{"formula": "H interstitial in low-density amorphous InGaZnO₄ (5.53 g/cm³)", "case": "Δμ = 0 relative to ½H₂, E_F = CBM, sample 5 with 168 atoms", "xc": "DD-PBE0", "remark": "a learned potential made the glass; not checked against measurements; includes a lasting rearrangement of the glass", "formation energy E_f at the most favorable site for OH with two neighboring trapped electrons at charge -1 [eV]": -0.91}
{"formula": "hydrogen interstitial (H_i) in a-In-Ga-Zn-O with In:Ga:Zn = 1:4:1", "case": "Δμ = 0 relative to ½H₂, E_F = CBM, sample 2 with 174 atoms", "xc": "DFT-r2SCAN", "remark": "a learned potential made the glass; not checked against measurements", "minimum formation energy among the sites for charge +1 [eV]": -0.71, "defect formation energy at the lowest-energy site (q = -1, only the hydride counted for q = -1) [eV]": 0.75, "formation energy E_f at the most favorable site for OH with two neighboring trapped electrons at charge -1 [eV]": 0.09}
{"formula": "interstitial H in amorphous Ga-Zn-O with an Ga/Zn atomic ratio of 1/5", "case": "Δμ = 0 relative to ½H₂, E_F = CBM, sample 6 with 150 atoms", "xc": "HISS", "remark": "a learned potential made the glass; not checked against measurements; corrected for the glass's own relaxation", "minimum formation energy among the sites for charge +1 [eV]": -0.74}
{"formula": "O-vacancy defect in a-In-Ga-Zn-O of metal composition In:Ga:Zn = 1:3:2 (atomic)", "case": "Δμ = 0 relative to ½O₂, E_F = CBM, sample 8 with 168 atoms", "xc": "DFT-r2SCAN", "remark": "a learned potential made the glass; not checked against measurements", "minimum formation energy among the sites for charge +2 [eV]": 2.50, "minimum formation energy among the sites for charge 0 [eV]": 3.05}
{"formula": "hydrogen interstitial (H_i) in a-In-Ga-Zn-O with In:Ga:Zn = 2:3:1", "case": "Δμ = 0 relative to ½H₂, E_F = CBM, sample 5 with 174 atoms", "xc": "HISS", "remark": "a learned potential made the glass; not checked against measurements", "minimum formation energy among the sites for charge +1 [eV]": -0.67, "defect formation energy at the lowest-energy site (q = -1, only the hydride counted for q = -1) [eV]": 0.21}
{"formula": "interstitial H in amorphous In-Zn-O with an In/Zn atomic ratio of 2/1", "case": "Δμ = 0 relative to ½H₂, E_F = CBM, sample 1 with 168 atoms", "xc": "DFT-r2SCAN", "remark": "a learned potential made the glass; not checked against measurements; includes a lasting rearrangement of the glass", "formation energy E_f at the most favorable site for OH with two neighboring trapped electrons at charge -1 [eV]": -0.13}
{"formula": "an O vacancy in amorphous In-Ga oxide (In:Ga = 1:1)", "case": "180-atom sample no. 3, Fermi level at the conduction band minimum, against ½O2", "xc": "DD-PBE0", "remark": "a learned potential made the glass; not checked against measurements", "minimum formation energy among the sites for charge 0 [eV]": 2.54}
{"formula": "hydrogen interstitial (H_i) in a-In-Ga-Zn-O with In:Ga:Zn = 1:1:2", "case": "Δμ = 0 relative to ½H₂, E_F = CBM, sample 6 with 162 atoms", "xc": "DFT-r2SCAN", "remark": "a learned potential made the glass; not checked against measurements", "minimum formation energy among the sites for charge +1 [eV]": -1.24, "defect formation energy at the lowest-energy site (q = -1, only the hydride counted for q = -1) [eV]": 0.67}
{"formula": "H_i in a-Ga₂O₃", "case": "Δμ = 0 relative to ½H₂, E_F = CBM, sample 2 with 180 atoms", "xc": "DFT-HSE06", "remark": "a learned potential made the glass; not checked against measurements; includes a lasting rearrangement of the glass", "formation energy E_f at the most favorable site for OH with two neighboring trapped electrons at charge -1 [eV]": 0.05}
{"formula": "interstitial H in amorphous In-Ga-O with an In/Ga atomic ratio of 1/5", "case": "Δμ = 0 relative to ½H₂, E_F = CBM, sample 4 with 180 atoms", "xc": "HSE06 (relaxed in HSE06)", "remark": "a learned potential made the glass; not checked against measurements", "minimum formation energy among the sites for charge +1 [eV]": -0.52, "defect formation energy at the lowest-energy site (q = -1, only the hydride counted for q = -1) [eV]": -0.05}
{"formula": "an O vacancy in amorphous In-Ga-Zn oxide (In:Ga:Zn = 2:1:3)", "case": "162-atom sample no. 7, Fermi level at the conduction band minimum, against ½O2", "xc": "DFT-r2SCAN", "remark": "a learned potential made the glass; not checked against measurements", "minimum formation energy among the sites for charge +2 [eV]": 1.85, "minimum formation energy among the sites for charge 0 [eV]": 2.82}
{"formula": "interstitial H in amorphous Ga-Zn-O with an Ga/Zn atomic ratio of 1/1", "case": "sample-averaged, Fermi level at the conduction band minimum (n-type limit), ½H₂ reference", "xc": "DFT-r2SCAN", "remark": "a learned potential made the glass; not checked against measurements", "minimum formation energy among the sites for charge +1 [eV]": -0.65, "defect formation energy at the lowest-energy site (q = -1, only the hydride counted for q = -1) [eV]": 0.28}
{"formula": "interstitial H in amorphous In-Zn-O with an In/Zn atomic ratio of 1/1", "case": "Δμ = 0 relative to ½H₂, E_F = CBM, sample 4 with 162 atoms", "xc": "HSE06 (relaxed in HSE06)", "remark": "a learned potential made the glass; not checked against measurements; includes a lasting rearrangement of the glass", "formation energy E_f at the most favorable site for OH with two neighboring trapped electrons at charge -1 [eV]": -0.11}
{"formula": "hydrogen interstitial (H_i) in a-In-Ga-Zn-O with In:Ga:Zn = 2:1:2", "case": "Δμ = 0 relative to ½H₂, E_F = CBM, sample 4 with 161 atoms", "xc": "DFT-HSE06", "remark": "a learned potential made the glass; not checked against measurements", "defect formation energy at the lowest-energy site (q = -1, only the hydride counted for q = -1) [eV]": 0.86}
{"formula": "interstitial H in amorphous Ga-Zn oxide (Ga:Zn = 5:1)", "case": "174-atom sample no. 7, Fermi level at the conduction band minimum, against ½H2", "xc": "HISS", "remark": "a learned potential made the glass; not checked against measurements; includes a lasting rearrangement of the glass", "formation energy E_f at the most favorable site for OH with two neighboring trapped electrons at charge -1 [eV]": -0.09}
{"formula": "an O vacancy in amorphous In-Ga-Zn oxide (In:Ga:Zn = 2:1:1)", "case": "171-atom sample no. 2, Fermi level at the conduction band minimum, against ½O2", "xc": "DD-PBE0", "remark": "a learned potential made the glass; not checked against measurements; corrected for the glass's own relaxation", "minimum formation energy among the sites for charge +2 [eV]": 2.73}